r²SCAN+rVV10 run on β-Si3N4(0001) surface with 6.0 NH2 groups and 6.0 NH groups per nm², etch step (*N)2(*NH)SiCl + HCl(g) → (*N)(*NH)SiCl2 + *NH (HCl breaking the Si-N back bond (to *N)), 1.50 nm² cell finished: vibrational zero-point correction to the product energy with respect to the infinitely separated reactants = 0.13 eV